Q: What does r2SCAN give for Ba4Ti2IrO10 in Cmce?
A: The electron density of states mass is 11 m_e, the effective density of conduction states at 300 K is 8.7e+20 per cm³, the distance to the next conduction band of its spin is 0.00 eV, the hole mass is 50 m_e, the hole density of states mass is 12 m_e and the effective density of valence states at 300 K is 1.1e+21 per cm³.

Q: What does r²SCAN+U give for Li3Mg2O6W in C2/m?
A: The electron density of states mass is 7.3 m_e, the effective density of conduction states at 300 K is 5e+20 per cm³, the distance to the next conduction band of its spin is 0.16 eV, the hole mass is 16 m_e, the hole density of states mass is 19 m_e and the effective density of valence states at 300 K is 2e+21 per cm³.

Q: What does r²SCAN+rVV10 give for SbOF3 in Imma?
A: The electron density of states mass is 0.57 m_e, the effective density of conduction states at 300 K is 1.1e+19 per cm³, the distance to the next conduction band is 2.68 eV, the hole mass is 3.1 m_e, the hole density of states mass is 3.0 m_e and the effective density of valence states at 300 K is 1.3e+20 per cm³.

Task: estimate the r²SCAN+U result for Li8Mn2Fe2O11 in P1.
Answer: electron density of states mass 10 m_e, effective density of conduction states at 300 K 8.1e+20 per cm³, distance to the next conduction band of its spin 0.76 eV, hole mass 17 m_e, hole density of states mass 12 m_e and effective density of valence states at 300 K 1.1e+21 per cm³

Q: What does r²SCAN+rVV10 give for HfK2S4Sn in P2/m?
A: The electron density of states mass is 1.5 m_e, the effective density of conduction states at 300 K is 4.4e+19 per cm³, the distance to the next conduction band is 1.49 eV, the hole mass is 0.35 m_e, the hole density of states mass is 0.48 m_e and the effective density of valence states at 300 K is 8.3e+18 per cm³.

Task: estimate the r²SCAN+rVV10 result for Ag3Cl8Pa in C222.
Answer: electron density of states mass 28 m_e, effective density of conduction states at 300 K 3.7e+21 per cm³, distance to the next conduction band 0.20 eV, hole mass 1.7 m_e, hole density of states mass 4.3 m_e and effective density of valence states at 300 K 2.2e+20 per cm³

Task: estimate the r2SCAN result for AlH6LiMn in P2_1/c.
Answer: electron density of states mass 6.6 m_e, effective density of conduction states at 300 K 4.2e+20 per cm³, distance to the next conduction band of its spin 0.00 eV, hole mass 15 m_e, hole density of states mass 14 m_e and effective density of valence states at 300 K 1.3e+21 per cm³

Task: estimate the r2SCAN result for GdLu3S6 in P2_1/m.
Answer: electron density of states mass 0.54 m_e, effective density of conduction states at 300 K 9.9e+18 per cm³, distance to the next conduction band of its spin 0.58 eV, distance to the conduction bottom of the other spin 0.19 eV, hole mass 0.68 m_e and hole density of states mass 0.91 m_e